With DFT-r2SCAN, we obtain for hexagonal Ti2ZrC (P6_3/mmc) an electronic DOS in a window of about ±0.2 eV centered on the Fermi energy of 0.624 states/eV per atom.
Calculations on hexagonal Ti2InN (P6_3/mmc) (-2.4% uniaxial strain along [1-100]) with v2-sregTM yield an electronic DOS in a window of about ±0.2 eV centered on the Fermi energy of 0.498 states/eV per atom.
With DFT-PBEsol, we obtain for tetragonal Hf2IrRhCo2Ga2 (P-4m2) an electronic DOS in a window of about ±0.2 eV centered on the Fermi energy of 0.448 states/eV per atom, an electron spin polarization in an energy window around E_F of 34.83 % and a largest local spin magnetic moment μ_spin of 0.838 Bohr magnetons.
With SCAN+rVV10, we obtain for tetragonal LaAu6Si2 (P4/mmm) (remark: doubtful: it relaxed to a cell whose proportions differ from the given one's by over 8%) an electronic DOS in a window of about ±0.2 eV centered on the Fermi energy of 0.337 states/eV per atom.
Calculations on monoclinic SnGe4C (Cm) (-1.5% uniaxial strain along [001]) with DFT-HSE06 yield an electronic DOS in a window of about ±0.2 eV centered on the Fermi energy of 0.061 states/eV per atom.
Calculations on Ti2AlC MAX phase (-2% uniaxial strain along [0001]) with DFT (LDA) yield an electronic DOS in a window of about ±0.2 eV centered on the Fermi energy of 0.335 states/eV per atom.
Calculations on rhombohedral Y4SeO2 (R-3m) (-0.5% biaxial strain in the (11-20) plane) with r2SCAN+SOC yield an electronic DOS in a window of about ±0.2 eV centered on the Fermi energy of 0.432 states/eV per atom.
With DFT-HSE06, we obtain for SrGaBi2 (P4/mmm) an electronic DOS in a window of about ±0.2 eV centered on the Fermi energy of 0.285 states/eV per atom and an average v_F of 10.27 10⁵ m/s.
With DFT-r2SCAN, we obtain for trigonal Mn3Fe2Pd (P3m1) (remark: not the ground state) an electronic DOS in a window of about ±0.2 eV centered on the Fermi energy of 0.835 states/eV per atom, an electron spin polarization in an energy window around E_F of -62.74 %, a modulus of rigidity (Hill average) of 39.26 GPa, a polycrystalline Young's modulus (Hill) of 104.3 GPa, an elastic constant C11 of 193.1 GPa and an elastic constant C12 of 63.53 GPa.
With rMS-RPBEl, we obtain for Cr7Ga (I4/mmm) an electronic DOS in a window of about ±0.2 eV centered on the Fermi energy of 0.913 states/eV per atom and a largest local spin magnetic moment μ_spin of 0.001 Bohr magnetons.
Calculations on orthorhombic VCr2MgB4 (Pmmm) with AM05 yield an electronic DOS in a window of about ±0.2 eV centered on the Fermi energy of 0.435 states/eV per atom.
Calculations on tetragonal Pt5Mn (P4/mmm) with LDA (VWN) (remark: not the ground state) yield an electronic DOS in a window of about ±0.2 eV centered on the Fermi energy of 1.431 states/eV per atom, an electron spin polarization in an energy window around E_F of 13.89 % and a largest local spin magnetic moment μ_spin of 3.501 Bohr magnetons.